compound & space group & system & method & remark & result \\
\hline
Ag4Cu & C2/m & - & DFT-r2SCAN & - & electronic DOS in a window of about ±0.4 eV centered on the Fermi energy 0.266 states/eV per atom \\
copper(I) telluride & Cmcm & 2D form, layer count 2 & DFT (LDA) & - & WF 4.65 eV \\
ordered InTe$_{0.5}$S$_{0.5}$ & R3m & 2D form, layer count 2 & TASK & - & calculated E$_{g}$ 1.48 eV \\
In$_{3}$GaP$_{3}$Sb & Amm2 & - & SevenNet-0 (machine-learned potential) & - & Debye temperature (elastic) 234.3 K \\
Pt$_{3}$AuZn$_{4}$ & P4/mmm & $\mathrm{Ni_{Pt}}$ (site 2 of 2), substituted fraction x = 1/12 & DFT-r2SCAN & - & substitutional energy 0.82 eV \\
MoRu2Co & P-6m2 & (11-20) surface, 5.4 Å film & DFT-HSE06 & - & magnetization M 0.99 μB/atom \\
Na$_{3}$CoO$_{2}$ (100) & P4$_{2}$/mnm & 13.9 Å thick film & DFT (LDA) & - & magnetization M 0.33 μB/atom \\
anti-ThCr2Si2-type Gd$_{2}$BiO$_{2}$ & - & $\mathrm{F_{O}}$, 25% F doping & DFT-PBEsol & - & lattice parameter a 3.904 Å; lattice parameter c 12.98 Å; average nearest-neighbor distance at the 4-coordinate dopant site 2.361 Å; volume change per atom -2.109 % \\
Ti$_{4}$Nb$_{4}$Rh & I4/mmm & neutral $\mathrm{Nb_{Ti}}$, periodic cell with 27 atoms & DFT-r2SCAN & - & mean outward NN displacement Δr around the defect 0.005 Å; largest atomic shift in the host crystal 0.022 Å \\
Ti$_{2}$SiMoC$_{4}$ & P3m1 & $\mathrm{Ga_{Si}}$ (site 1 of 2), substituted fraction x = 1/6 & DFT-PBEsol & - & substitutional energy 0.78 eV \\
Hg$_{3}$ZrSe$_{2}$Cl$_{6}$ & P2$_{1}$/c & neutral $\mathrm{Vac_{Hg}}$ (site 2 of 2), periodic cell with 24 atoms & DFT-r2SCAN & - & net spin magnetic moment per cell 2 Bohr magnetons; maximum atom-resolved spin moment 0.520 Bohr magnetons \\
chromium diphosphide & - & slab model of the (100) surface, with a thickness of about 7 Å & DFT-PBEsol & - & lattice parameter a 2.973 Å; b-axis length 7.004 Å; average nearest-neighbour interatomic distance 2.297 Å; thickness between the outermost atoms 5.325 Å \\
ScZr$_{9}$In$_{2}$ & P4/mmm & $\mathrm{Sn_{In}}$, substituted fraction x = 1/4 & DFT-r2SCAN & - & lattice parameter a 4.490 Å; lattice parameter c 13.53 Å; average nearest-neighbor distance at the 12-coordinate dopant site 3.166 Å; volume change per atom -0.048 % \\
TaNi & P4/nmm & - & DFT-HSE06 & - & electronic DOS in a window of about ±0.4 eV centered on the Fermi energy 0.394 states/eV per atom \\
RbMg4Bi3 & P4/mmm & neutral Mg interstitial, 32-atom cell, from the pure elements & DFT-PBEsol & doubtful & E$_{form}$ 0.73 eV \\
lanthanum yttrium sulfide & P2$_{1}$/m & - & WC & doubtful: it includes the strain energy of another functional's geometry & formation enthalpy -2.19 eV per atom \\